r²SCAN predicts that MgS4Sb2 [Fd-3m] has a bulk modulus of 62 GPa.

r²SCAN predicts that CoFeIr2 [I-4m2] has a bulk modulus of 255 GPa.

r2SCAN+rVV10 predicts that Rb7K2Pt2C4I5 [C2/m] has a bulk modulus of 21 GPa.

r²SCAN gives C3Nb4Si [P6_3/mmc] a cell volume per atom of 12.6 A^3/atom.

r²SCAN gives LaN2Ti [P4/nmm] a ρ_calc of 6.21 g/cm3, a crystal binding energy relative to isolated atoms of 6.23 eV per atom and a Fermi-level density of states of 0.33 per eV per atom.

r²SCAN predicts that BiFe3 [P6_3/mmc] has a bulk modulus of 87 GPa.

r2SCAN+rVV10 predicts that CeCoNP [P4/nmm] has a cell volume per atom of 15.1 A^3/atom.

r2SCAN+U predicts that Fe2CrO6 [R3m] has a cell volume per atom of 13.1 A^3/atom.

r2SCAN+rVV10 gives SmPtGeBr7 [P21/m] a formation energy per atom of -1.16 eV per atom.

r2SCAN+rVV10 gives IrRuSe6Ta [C2/m] a formation energy per atom of -0.63 eV per atom.

r2SCAN+rVV10 gives Ag3Bi3NiSc [I4/mmm] a cell volume per atom of 22.9 A^3/atom.

r²SCAN gives FeMnSn [Pnma] (remark: the magnetic order is undecided) a net magnetization of 2.01 Bohr magnetons per atom.

r²SCAN gives Cr7N [P-1] a cell volume per atom of 12.4 A^3/atom.

r²SCAN gives NaGaAl2As2Se2 [P-4m2] a ρ_calc of 3.81 g/cm3, an energy relative to competing phases of 34 meV/atom and a crystal binding energy relative to isolated atoms of 3.59 eV per atom.

r²SCAN predicts that Mn6FeIr4Ga [I-4m2] has a ρ_calc of 12.31 g/cm3, an energy relative to competing phases of 34 meV/atom, a crystal binding energy relative to isolated atoms of 4.99 eV per atom and a Fermi-level density of states of 0.42 per eV per atom.

r²SCAN predicts that AgBi3CaRhTi [Pmm2] has a largest site-resolved magnetic moment of 0.58 Bohr magnetons, a magnetization of 0.00 T, a magnitude of the spin polarization at the Fermi level of 0.00 % and a lowest energy among non-FM spin configurations, referenced to FM of -15 meV per magnetic atom.